Simulation summary

[HSE06-D3(BJ) on r2SCAN+rVV10 geometries] parallel WGe2N4 bilayer halfway between AbBcBbA BcCaCcB and AbBcBbA CaAbAaC stacking, stacking order: bottom → top, anions: uppercase (remark: not checked against measurements; sensitive to the layer spacing, which this method didn't relax): stacking energy relative to AbBcBbA BcCaCcB = 21.56 meV per unit cell
[rev-vdW-DF2] bilayer of MoSiGeN4 (N-Si-N-Mo-N-Ge-N from the bottom) on MoSiGeN4 (N-Ge-N-Mo-N-Si-N from the bottom) midway between AbBcBbA BcCaCcB and AbBcBbA CaAbAaC stacking, stacking order: bottom → top, anions: uppercase (remark: not checked against measurements): stacking energy relative to AbBcBbA BcCaCcB = 13.14 meV per unit cell, vertical distance between the nearest atomic planes of adjacent layers = 3.080 Å